Computed values

Task: estimate the PBEsol result for YZr2Al in P4/mmm.
Answer: resistivity times mean free path, ρλ (in the basal plane) 35.34 10⁻¹⁶ Ω m², resistivity times mean free path, ρλ (along c) 20.79 10⁻¹⁶ Ω m², Poisson's ratio (Hill average) 0.258, longitudinal speed of sound in a polycrystal 5.128 km/s, transverse speed of sound in a polycrystal 2.929 km/s and elastic Debye temperature 346.8 K